{"formula": "GaHf₂C", "sg": "No. 194", "xc": "r2SCAN", "phonon resistivity ρph perpendicular to c at T = 300 K [uOhm cm]": 13.90, "ρc (phonon-limited, 300 K) [uOhm cm]": 69.85, "electron-phonon coupling constant λ": 0.286, "electron mean free path λ (300 K) [nm]": 9.885}
{"formula": "AuHf₄SiC₂", "sg": "No. 187", "case": "cell parameters taken from Ta₄AuSiC₂", "xc": "PBEsol", "phonon resistivity ρph perpendicular to c at T = 300 K [uOhm cm]": 20.75, "ρc (phonon-limited, 300 K) [uOhm cm]": 60.16, "electron-phonon coupling constant λ": 0.364, "electron mean free path λ (300 K) [nm]": 7.123}
{"formula": "MoVRuC", "sg": "P-3m1", "xc": "r2SCAN", "phonon resistivity ρph perpendicular to c at T = 300 K [uOhm cm]": 38.32, "ρc (phonon-limited, 300 K) [uOhm cm]": 51.05, "electron-phonon coupling constant λ": 0.690, "electron mean free path λ (300 K) [nm]": 2.587}
{"formula": "Ta₃VCN₃", "sg": "No. 156", "case": "cell parameters taken from VW₃CN₃", "xc": "r2SCAN", "phonon resistivity ρph perpendicular to c at T = 300 K [uOhm cm]": 18.93, "ρc (phonon-limited, 300 K) [uOhm cm]": 192.4, "electron-phonon coupling constant λ": 0.288, "electron mean free path λ (300 K) [nm]": 6.795}